With r2SCAN molecular dynamics, we obtain for one impact of a neutral 5 eV F atom on bare Mo(110) slab (normal incidence, impact parameter 0.87 Å to a topmost Mo and 0.84 Å to a second Mo 2.1 Å below the top, T = 0 K) (remark: not checked against measurements; one trajectory, not a mean) a relaxed depth of the F that stays (below the host's highest atom, negative above it) of -1.7 Å and a number of the slab's bonds left broken (between the atoms that remain, after relaxing) of 0.00.